Computed values

formula & symmetry & system & method & remark & result \\
\hline
TiNbO4 & I-4m2 & - & PW91 & - & density of states within about 0.2 eV of the Fermi energy 0.572 states/eV per atom; spin polarization near E$_F$ 74.71 %; maximum site-projected spin moment 0.465 μB \\
orthorhombic W$_2$Re & #69 & ε$_{biax}$ = +1% in the (001) plane & PBE & - & density of states within about 0.2 eV of the Fermi energy 0.767 states/eV per atom; ⟨v$_F$⟩ 6.615 10⁵ m/s \\
EuO$_4$SrV & I4mm, #107 & under uniaxial strain of +2% in the [100] direction & LAK & doubtful & density of states within about 0.2 eV of the Fermi energy 0.559 states/eV per atom; spin polarization near E$_F$ 99.99 % \\
tetragonal MoCSi & #107 & ε$_{biax}$ = +2% in the (001) plane & LDA & - & density of states within about 0.2 eV of the Fermi energy 0.714 states/eV per atom; ⟨v$_F$⟩ 4.289 10⁵ m/s \\